{"formula": "single Ga atom on freestanding 1H-MoSe2 monolayer with two adjacent Se column vacancies (four Se atoms missing)", "xc": "RPBE on r²SCAN+rVV10 geometries", "remark": "the same calculation in r2SCAN+rVV10 missed its lab check", "binding energy (at its deepest site, against the free atom, positive if bound) [eV]": 2.24, "energy relative to the free atom (at the transition state for passing through) [eV]": -2.04, "energy relative to an adatom on the pristine sheet (at its deepest site) [eV]": -1.66, "energy relative to an adatom on the pristine sheet (at the transition state for passing through) [eV]": -1.46}
{"formula": "lone hafnium atom on a free-standing one-layer 1T-SnS2 membrane with two S vacancies, one in each face and as near each other as possible", "xc": "r²SCAN+rVV10", "remark": "this method missed its lab check; a lower state that displaces an atom of the sheet isn't counted", "binding energy (at its deepest site, against the free atom, positive if bound) [eV]": 7.88, "energy relative to bulk Hf (at its deepest site) [eV]": -1.19, "energy relative to an adatom on the pristine sheet (at its deepest site) [eV]": -1.28}
{"formula": "Cu", "sg": "Fm-3m, #225", "case": "pair of substitutional Ru and P atoms on the Cu sublattice, 108-site supercell, pair separation 3.63 Å, lattice-site separation 3.57 Å, 4 common host neighbors", "xc": "PBEsol on rescaled r²SCAN geometries", "remark": "the same calculation in r2SCAN missed its lab check on indium's pairs in Cu and Ag", "binding energy (positive if they attract) [eV]": -0.081}
{"formula": "single Pb atom on freestanding pristine monolayer HfSe2 in the 1T phase", "xc": "rev-vdW-DF2 on r²SCAN+rVV10 geometries", "remark": "the same calculation in r2SCAN+rVV10 missed its lab check; may not be converged", "binding energy (at its deepest site, against the free atom, positive if bound) [eV]": 2.18, "energy relative to the free atom (at the transition state for passing through) [eV]": 1.59}
{"formula": "Al atom adsorbed on free-standing graphene containing a divacancy with 4 O-for-C substitutions around its edge", "xc": "rev-vdW-DF2 on r²SCAN+rVV10 geometries", "remark": "the same calculation in r2SCAN+rVV10 missed its lab check", "binding energy (at its deepest site, against the free atom, positive if bound) [eV]": 1.62, "energy relative to the free atom (at the transition state for passing through) [eV]": -0.32, "energy relative to an adatom on the pristine sheet (at its deepest site) [eV]": -0.47, "energy relative to an adatom on the pristine sheet (at the transition state for passing through) [eV]": 0.82}
{"formula": "single In atom on freestanding pristine monolayer PtSe2 in the 1T phase", "xc": "r²SCAN+rVV10", "remark": "this method missed its lab check; may not be converged", "binding energy (at its deepest site, against the free atom, positive if bound) [eV]": 1.97, "energy relative to the free atom (at the transition state for passing through) [eV]": 0.04, "energy relative to bulk In (at its deepest site) [eV]": 0.67, "energy relative to bulk In (at the transition state for passing through) [eV]": 2.68}
{"formula": "single Sn atom on freestanding GaS monolayer with one S vacancy in the top S layer", "xc": "HSE06+rVV10 on r²SCAN+rVV10 geometries", "remark": "the same calculation in r2SCAN+rVV10 missed its lab check", "binding energy (at its deepest site, against the free atom, positive if bound) [eV]": 2.60, "energy relative to the free atom (at the transition state for passing through) [eV]": 0.03, "energy relative to an adatom on the pristine sheet (at its deepest site) [eV]": -1.81, "energy relative to an adatom on the pristine sheet (at the transition state for passing through) [eV]": 0.82}
{"formula": "single Y atom on free-standing monolayer 1H-MoS2 with a V_MoS6 vacancy complex (one Mo and its six S neighbours missing)", "xc": "r²SCAN+rVV10", "remark": "this method missed its lab check; the empty opening is metastable", "binding energy (at its deepest site, against the free atom, positive if bound) [eV]": 8.07, "energy relative to the free atom (at the transition state for passing through) [eV]": -7.15, "energy relative to bulk Y (at its deepest site) [eV]": -3.73, "energy relative to bulk Y (at the transition state for passing through) [eV]": -2.82, "energy relative to an adatom on the pristine sheet (at its deepest site) [eV]": -5.43, "energy relative to an adatom on the pristine sheet (at the transition state for passing through) [eV]": -4.51}
{"formula": "isolated Au atom on a suspended pristine GaSe monolayer", "xc": "RPBE on r²SCAN+rVV10 geometries", "remark": "the same calculation in r2SCAN+rVV10 missed its lab check", "binding energy (at its deepest site, against the free atom, positive if bound) [eV]": 0.82}
{"formula": "lone Pt atom on a substrate-free pristine 1H-MoSe2 single layer", "xc": "RPBE on r²SCAN+rVV10 geometries", "remark": "the same calculation in r2SCAN+rVV10 missed its lab check", "binding energy (at its deepest site, against the free atom, positive if bound) [eV]": 2.04}
{"formula": "single Ir atom on freestanding pristine monolayer PtS2 in the 1T phase", "xc": "HSE06+rVV10 on r²SCAN+rVV10 geometries", "remark": "the same calculation in r2SCAN+rVV10 missed its lab check", "binding energy (at its deepest site, against the free atom, positive if bound) [eV]": 4.50, "energy relative to the free atom (at the transition state for passing through) [eV]": -1.02}
{"formula": "one platinum atom on a suspended hexagonal BN single layer with one nitrogen monovacancy", "xc": "r²SCAN+rVV10", "remark": "this method missed its lab check", "binding energy (at its deepest site, against the free atom, positive if bound) [eV]": 7.44, "energy relative to the free atom (at the transition state for passing through) [eV]": -3.41, "energy relative to bulk Pt (at its deepest site) [eV]": -1.33, "energy relative to bulk Pt (at the transition state for passing through) [eV]": 2.70, "energy relative to an adatom on the pristine sheet (at its deepest site) [eV]": -5.74, "energy relative to an adatom on the pristine sheet (at the transition state for passing through) [eV]": -1.70}
{"formula": "manganese adatom on freestanding polycrystalline-type graphene with a 21.8° tilt grain boundary of pentagon-heptagon (5-7) dislocations", "xc": "rev-vdW-DF2 on r²SCAN+rVV10 geometries", "remark": "the same calculation in r2SCAN+rVV10 missed its lab check", "binding energy (at its deepest site, against the free atom, positive if bound) [eV]": 0.69, "energy relative to the free atom (at the transition state for passing through) [eV]": 3.69, "energy relative to an adatom on the pristine sheet (at its deepest site) [eV]": -0.49, "energy relative to an adatom on the pristine sheet (at the transition state for passing through) [eV]": 3.89}
{"formula": "Pt atom adsorbed on free-standing graphene containing a divacancy with 4 N-for-C substitutions around its edge", "xc": "HSE06+rVV10 on r²SCAN+rVV10 geometries", "remark": "the same calculation in r2SCAN+rVV10 missed its lab check", "binding energy (at its deepest site, against the free atom, positive if bound) [eV]": 8.02, "energy relative to an adatom on the pristine sheet (at its deepest site) [eV]": -6.42}
{"formula": "one Mn atom on suspended single-layer 1H-MoSe2 with two vertically aligned Se vacancies, one per face", "xc": "HSE06+rVV10 on r²SCAN+rVV10 geometries", "remark": "the same calculation in r2SCAN+rVV10 missed its lab check", "binding energy (at its deepest site, against the free atom, positive if bound) [eV]": 2.81, "energy relative to an adatom on the pristine sheet (at its deepest site) [eV]": -2.14}
{"formula": "1T-SnS2 monolayer, free-standing, with one top-side S point vacancy and one V atom", "xc": "rev-vdW-DF2 on r²SCAN+rVV10 geometries", "remark": "the same calculation in r2SCAN+rVV10 missed its lab check", "binding energy (at its deepest site, against the free atom, positive if bound) [eV]": 6.72, "energy relative to the free atom (at the transition state for passing through) [eV]": -3.88, "energy relative to an adatom on the pristine sheet (at its deepest site) [eV]": -1.68, "energy relative to an adatom on the pristine sheet (at the transition state for passing through) [eV]": 1.17}
{"formula": "one V atom on free-standing monolayer 1T-ZrS2 with one S vacancy in the upper face", "xc": "HSE06+rVV10 on r²SCAN+rVV10 geometries", "remark": "the same calculation in r2SCAN+rVV10 missed its lab check", "binding energy (at its deepest site, against the free atom, positive if bound) [eV]": 3.55, "energy relative to the free atom (at the transition state for passing through) [eV]": -1.46, "energy relative to an adatom on the pristine sheet (at its deepest site) [eV]": -0.17, "energy relative to an adatom on the pristine sheet (at the transition state for passing through) [eV]": 1.92}
{"formula": "single Hf atom on freestanding 1H-WS2 monolayer with two adjacent S column vacancies (four S atoms missing)", "xc": "r²SCAN+rVV10", "remark": "this method missed its lab check", "binding energy (at its deepest site, against the free atom, positive if bound) [eV]": 6.61, "energy relative to the free atom (at the transition state for passing through) [eV]": -3.30, "energy relative to bulk Hf (at its deepest site) [eV]": 0.08, "energy relative to bulk Hf (at the transition state for passing through) [eV]": 3.39, "energy relative to an adatom on the pristine sheet (at its deepest site) [eV]": -4.44, "energy relative to an adatom on the pristine sheet (at the transition state for passing through) [eV]": -1.13}
{"formula": "one Ca adatom on freestanding monolayer h-BN with a ring vacancy of six atoms whose 6 edge atoms each bear one H", "xc": "r²SCAN+rVV10", "remark": "this method missed its lab check", "binding energy (at its deepest site, against the free atom, positive if bound) [eV]": 0.26, "energy relative to the free atom (at the transition state for passing through) [eV]": 1.17, "energy relative to bulk Ca (at its deepest site) [eV]": 1.98, "energy relative to bulk Ca (at the transition state for passing through) [eV]": 3.41, "energy relative to an adatom on the pristine sheet (at its deepest site) [eV]": -0.06, "energy relative to an adatom on the pristine sheet (at the transition state for passing through) [eV]": 1.36}
{"formula": "single Ni atom adsorbed on a free-standing 1H-MoS2 monolayer containing one substitutional Nb at one Mo site", "xc": "rev-vdW-DF2 on r²SCAN+rVV10 geometries", "remark": "the same calculation in r2SCAN+rVV10 missed its lab check", "binding energy (at its deepest site, against the free atom, positive if bound) [eV]": 3.76, "energy relative to an adatom on the pristine sheet (at its deepest site) [eV]": -0.34}
{"formula": "lone K atom on a substrate-free pristine 1H-WS2 single layer", "xc": "HSE06+rVV10 on r²SCAN+rVV10 geometries", "remark": "the same calculation in r2SCAN+rVV10 missed its lab check", "binding energy (at its deepest site, against the free atom, positive if bound) [eV]": 1.40, "energy relative to the free atom (at the transition state for passing through) [eV]": 10.10}
{"formula": "one Na atom adsorbed on a freestanding 1H-MoS2 monolayer bearing one upper-surface V_S, at 2% biaxial tension", "xc": "r²SCAN+rVV10", "remark": "this method missed its lab check", "binding energy (at its deepest site, against the free atom, positive if bound) [eV]": 2.65, "energy relative to the free atom (at the transition state for passing through) [eV]": 3.63, "energy relative to bulk Na (at its deepest site) [eV]": -1.52, "energy relative to bulk Na (at the transition state for passing through) [eV]": 4.76, "energy relative to an adatom on the pristine sheet (at its deepest site) [eV]": -0.83, "energy relative to an adatom on the pristine sheet (at the transition state for passing through) [eV]": 5.46}
{"formula": "one K atom on suspended single-layer 1H-MoS2 with two vertically aligned S vacancies, one per face", "xc": "RPBE on r²SCAN+rVV10 geometries", "remark": "the same calculation in r2SCAN+rVV10 missed its lab check", "binding energy (at its deepest site, against the free atom, positive if bound) [eV]": 2.23, "energy relative to the free atom (at the transition state for passing through) [eV]": 5.96, "energy relative to an adatom on the pristine sheet (at its deepest site) [eV]": -1.01, "energy relative to an adatom on the pristine sheet (at the transition state for passing through) [eV]": 7.18}
{"formula": "one Ta atom on free-standing pristine monolayer 1T-ZrS2", "xc": "HSE06+rVV10 on r²SCAN+rVV10 geometries", "remark": "the same calculation in r2SCAN+rVV10 missed its lab check; may not be converged", "binding energy (at its deepest site, against the free atom, positive if bound) [eV]": 5.67, "energy relative to the free atom (at the transition state for passing through) [eV]": -3.78}